Simulation summary

With PBEsol, we obtain for 4H-SiC [P6_3mc, No. 186] (P63mc (form 1) before relaxation) (remark: doubtful: it includes the strain energy of another functional's geometry) an energy relative to the R3m structure of -0.42 meV/atom.